Calculated properties

At the r2SCAN+rVV10 level, a freestanding (101)-oriented tetragonal HfO2 (P42/nmc) thin film with a thickness of 8 cation layers (indices w.r.t. 3.6×3.6×5.2 Å cell, O swapped for 2 F on both sides, 4× per side per 45 Å²) (remark: not checked against measurements; it may have no barrier to the lower form; only metastable; the k-mesh can miss a band edge) shows an electron affinity Eea of the termination with the higher vacuum energy, using the bulk conduction band edge of 4.82 eV and an electron affinity (EA) based on the bulk conduction band edge, on the side where the vacuum level is lower of 4.78 eV.

At the DFT-HSE06 level, the Re_Al defect in rhombohedral perovskite LaAlO3 (remark: spin-orbit coupling matters here, and is left out; less sure for a partly filled d or f shell; r2SCAN misplaces the host's 4f levels; the host's gap may be too narrow) shows a transition level (+4/+3) above Ev of 1.33 eV, a transition level (+4/+3) below Ec of 4.15 eV, a triple donor level (+3/+2) above Ev of 1.84 eV, a triple donor level (+3/+2) below Ec of 3.64 eV, a double donor level (+2/+1) above Ev of 2.33 eV and a double donor level (+2/+1) below Ec of 3.15 eV.

According to DFT-HSE06, interstitial Na in MgO in Fm-3m (charge +1) has a separation between the sodium atom and each of its 4 nearest oxygen atoms of 1.95 Å, a stretching force constant between sodium and each of its 4 nearest oxygen atoms of 12.1 eV/Å², a separation between the sodium atom and each of its 4 nearest magnesium atoms of 2.16 Å and a stretching force constant between sodium and each of its 4 nearest magnesium atoms of 6.1 eV/Å².

According to DFT-r2SCAN, an O atom (bonded to 2 In and 2 Zn; 2.86 Å from the defect) at an O vacancy holding two H (charge +2; as one H on metal and a hydroxyl; the missing O was bonded to 4 Zn; nearest metals Zn at 1.9 Å, Zn at 1.9 Å, Zn at 2.0 Å, Zn at 2.0 Å and Ga at 3.6 Å) in amorphous In-Ga-Zn oxide (In:Ga:Zn = 5:1:6) (remark: not checked against measurements; a learned potential made the glass; without the cell's charged background, about 0.2 eV higher per unit of positive charge; with the core hole its sign may differ) has an O 1s XPS binding energy shift (initial-state approximation) referenced to the mean of all O sites in the defect-free film of 0.45 eV and an initial-state chemical shift of the O 1s XPS binding energy from the same atom's defect-free value of 0.18 eV.

According to r2SCAN+rVV10, the reaction O-H* + ZrCp(NMe2)3 → O-Zr(C5H5)(NMe2)2* + HNMe2 (first ligand exchange) on monoclinic ZrO2(-111) surface, hydroxylated to 2.3 terminal OH nm⁻² and 2.3 bridging OH nm⁻², with 2.3 H2O nm⁻² (A = 1.33 nm² per surface cell) has a TS distance between the H and N atoms that become bonded of 2.28 Å, a TS distance between the Zr and O atoms that become bonded of 3.44 Å, a transition-state interatomic distance of the O–H bond broken in the reaction of 0.98 Å, a transition-state interatomic distance of the Zr–N bond broken in the reaction of 2.11 Å and a minimum possible magnitude of the imaginary frequency at the saddle point of 136 1/cm.

At the r2SCAN + T-matrix and Boltzmann transport level, Pb on In's site in zinc-blende InAs in F-43m (charge +1, no free-carrier scattering, 1e20 defects/cm³) (remark: this method missed its lab check on dopants that give free carriers; the defect's scattering is probably a little low; the host's gap nearly or wholly closes in this functional) shows an average inverse relaxation time for phonon-defect scattering at 0.5 THz of 0.049 ns⁻¹, an average inverse relaxation time for phonon-defect scattering at 1 THz of 2.0 ns⁻¹, an average inverse relaxation time for phonon-defect scattering at 1.5 THz of 34 ns⁻¹ and an average inverse relaxation time for phonon-defect scattering at 2 THz of 14 ns⁻¹.

At the CCSD(T)//ωB97X-D3(BJ) level, the gas-phase dissociative electron attachment e⁻ + PhCF3 → C7H5F2⁻ (SMILES F[C](F)c1ccccc1) + F (parent molecule: trifluoromethylbenzene) (remark: not checked against measurements) shows a thermochemical threshold at 0 K of 4.04 eV.

According to transition-state theory on PBEsol, a Cr monomer on Pd(100) (remark: the same calculation in r2SCAN+rVV10 missed its lab check on barriers; the prefactor is assumed, and may be tenfold off) has a site-exchange rate per path with a top-layer atom, 25 °C of 2.7e+06 s⁻¹, a site-exchange rate per path with a top-layer atom, 100 °C of 4.8e+07 s⁻¹, a site-exchange rate per path with a top-layer atom, 250 °C of 1.3e+09 s⁻¹ and a site-exchange rate per path with a top-layer atom, 400 °C of 7.7e+09 s⁻¹.

According to r2SCAN on r2SCAN+rVV10 geometries, a Zr atom (in C6H18N3Zr; bonded to 3 N, and to 4 O of the surface) of the adsorbed product of the step O-H* + Zr(NMe2)4 → O-Zr(NMe2)3* + HNMe2 on hydroxylated β-Ga2O3(010) surface with 5.8 terminal and 5.8 bridging OH groups per nm² (coverage 0.73 × 10¹⁴ cm⁻²) (remark: the product may have lower forms) has a ground-state partial charge on Zr from Bader analysis of 2.51 e, a Bader charge on Zr in the core-hole state, including the charge of the hole of 2.46 e and an extra electrons in the adsorbate's Bader volumes with the core hole relative to the ground state (overestimate of charge transfer) of 0.34.

At the r2SCAN with half a core hole level, an O atom (neighbours Zn at 2.01 Å (which has 4 O), Zn at 2.04 Å (5 O), Zn at 2.09 Å (4 O), In at 2.21 Å (5 O)) in a-In-Zn-O (cation ratio In:Zn = 1:2) (non-defective cell, melt-quench realization 4, spectrum broadened by 1 eV, photon energies calibrated using the experimental ZnO peak) (remark: not checked against measurements; a learned potential made the glass) shows an O K-edge XAS peak cross-section (1st of 2 peaks) of 0.97 Mb and a maximum cross-section σ_max of O K-edge absorption peak 2 of 2 of 1.34 Mb.

At the DFT-r2SCAN level, the O_Ge defect in Ge (at the measured lattice, charge -1, C2v symmetry, atom: the defect's O, with 2 Ge as neighbours) shows a highest single-atom vibrational wavenumber with all other atoms frozen of 624 1/cm, a ν̃_E (intermediate-stiffness axis, all other atoms fixed) of 240 1/cm and an Einstein wavenumber along the softest principal axis (all other atoms fixed) of 98 1/cm.

According to optB88-vdW//rev-vdW-DF2, the reaction Sc(CH3C(O)CHC(CH2)O)(acac)2* → Sc(acac)2* + CH3C(O)CHC(CH2)O* on Sc/Si-terminated ScSi(010) (axes c < a < b) (acac: acetylacetonate) (remark: this method puts whole depositions too far uphill) has a reaction energy with each species adsorbed separately of -0.93 eV.

According to HSE06 on r2SCAN+rVV10 geometries, monoclinic P21/c HfO2 with 12.5% cation-site Y doping and 3.12% of O sites vacant for charge compensation (coherent with the (111) plane of the polar phase at +2% biaxial strain, in its own most stable orientation, one SQS supercell (Hf28Y4O62)) (remark: not checked against measurements) has a highest occupied level relative to that of the polar Pca2_1 film, aligned at the anions of -0.17 eV and a conduction band minimum relative to that of the polar Pca21 film (aligned at the anions) of -0.25 eV.

At the r2SCAN+rVV10 level, the band of the Si-Ge stretch of GeH2 bonded to C and Si (mixed with the motion of the slab's own bonds; rock of GeH2 bonded to C and Si; one mode per cell) at the reacting site after the step GeH3CH3(g) → GeH2CH3* + H* (at the two atoms of one dimer (bare Si and bare Si)) on bare silicon (001) surface with a 2×1 reconstruction (in-plane cell area of 2.4 nm²) (remark: the product may have lower forms) shows an average interatomic distance in the bonds that stretch of 2.382 Å and a bond-parallel Cartesian force constant k∥ between the two bonded atoms of 8.3 eV/Å².

According to G0W0@ωB97X-D3(BJ)//ωB97X-D3(BJ), gaseous Nb(NtBu)F3 (name: (tert-butylimido)trifluoroniobium) (remark: not checked against measurements) has a binding energy of occupied level 1, counted from the highest, with levels of like energy grouped of 10.3 eV, a binding energy of occupied level 2, counted from the highest, with levels of like energy grouped of 12.7 eV, a binding energy of occupied level 3, counted from the highest, with levels of like energy grouped of 13.0 eV, a binding energy of occupied level 4, counted from the highest, with levels of like energy grouped of 13.5 eV, a binding energy of occupied level 5, counted from the highest, with levels of like energy grouped of 14.3 eV and a binding energy of occupied level 6, counted from the highest, with levels of like energy grouped of 14.7 eV.

According to DFT-r2SCAN, an O atom (bonded to 2 Ga and 1 Zn; 2.89 Å from the defect) at an O vacancy (charge 0; the missing O was bonded to 1 In and 2 Ga; nearest metals Ga at 1.4 Å, Ga at 1.5 Å, In at 3.3 Å, In at 3.4 Å and Ga at 3.5 Å) in amorphous In-Ga-Zn oxide (In:Ga:Zn = 1:2:1) (remark: such values missed their lab check; a learned potential made the glass; includes a lasting rearrangement of the glass) has a ¹⁷O QCC (C_Q) of 5.47 MHz and an asymmetry parameter of the nuclear quadrupole interaction of 0.41.

At the DFT-HSE06 level, Ge on Hf's site in HfZrO4 in Pc (net spin 1 μB at charge +1 and 0 μB at charge 0) (remark: such barriers missed their lab check, and real ones can be far lower) shows a classical e⁻ capture barrier (CCD curve crossing, q_initial = +1) of 1.98 eV.

At the DFT-r2SCAN level, a nearest-neighbor Mg_Al–S_N pair in AlN (lowest-energy configuration for each charge state) (remark: one charge would lose its carrier to a band; not checked against measurements) shows a donor level (+1/0) above Ev of -0.10 eV, a dε(+1/0)/dP, referenced to the VBM of -2 meV/GPa and a pressure dependence of the (+1/0) level depth below EC, d(EC − ET)/dP of 44 meV/GPa.

According to ωB97X-D3(BJ), gaseous RhH(MeCp)(PH2) has a μ of 2.63 D.

According to LAK on r2SCAN geometries, an O atom (neighbours Ga at 1.85 Å (which has 3 O), Ga at 1.92 Å (5 O), In at 2.30 Å (5 O); 2.5 Å from the defect) at an O vacancy with one H 2.3 Å away (charge 0; as H on metal; the missing O was bonded to 2 In and 1 Ga; the metals nearest to the vacant site are Ga at 1.7 Å, In at 1.8 Å, In at 2.5 Å, Ga at 2.9 Å and Zn at 3.1 Å) in In-Ga-Zn oxide (amorphous, 2:3:1 metal atomic ratio) (remark: not checked against measurements; a learned potential made the glass; this form is never the stable one in HSE06) has a one-third of the trace of the ¹⁷O hyperfine tensor of -41.5 MHz, a principal value of A(¹⁷O) with the smallest magnitude of -34.8 MHz, a ¹⁷O HFC tensor principal value of intermediate magnitude of -34.9 MHz and a principal value of A(¹⁷O) with the largest magnitude of -54.8 MHz.

At the r2SCAN+rVV10//rev-vdW-DF2 level, NH3 adsorbed on Cl-precovered Ru(0001) with 5.9 Cl atoms per nm² (in-plane cell area 1.02 nm²) (remark: the same calculation in rev-vdW-DF2 missed its lab check on clean surfaces) shows an energy of adsorption (negative = exothermic) of -1.56 eV and an adsorption energy difference from the bare surface (positive if weaker) of -0.26 eV.

At the PBEsol on rescaled r2SCAN geometries level, a free-standing 4.94 nm thick (110) film of W in Im-3m (22 atomic layers, 300 K, current along [1-1-1]) (remark: not checked against measurements) shows a Sharvin conductance per unit width of 62.3 G₀/nm, a ballistic conductance normalised to cross-sectional area of 0.983 ×10¹⁵ S/m², a ballistic conductance per unit area normalised by its bulk value of 1.03 and a conductivity normalised by its bulk value at the same constant τ of 0.933.

According to r2SCAN+rVV10, a loss peak (mostly the O-H stretch of OH bonded to Si) in the infrared difference spectrum (after less before, reacting groups only, field normal to the surface, 20 cm-1 line width) of the step O-H* + Hf(NMe2)4 → O-Hf(NMe2)3* + HNMe2 on Si0.5Ge0.5(100) bearing OH at the Si end and H at the Ge end of each dimer, zigzagging along the dimer row (in-plane cell area of 1.2 nm²) (remark: one random arrangement of the alloy; the product may have lower forms) has a harmonic vibrational frequency of 3804 1/cm.

According to LC-ωPBE-D3(BJ)/SMD//B3LYP-D4, B–O bond breaking by OH⁻(aq) in the B(OH)2-OSi(OH)3 cluster model of borosilicate glass (no further explicit waters, etchant at 1 mol/L, associative path) (remark: this method missed its lab check; the change with temperature is unreliable; with so few waters the barrier may be far off) has a lg(k/s⁻¹) per bond from Eyring theory at 80 °C and c(etchant) = 1 mol/L of 4.0.